Computed values

r2SCAN+rVV10 predicts that C24H26N4O14Zn (P-1) has a mean electron effective mass of 20.00 m_e.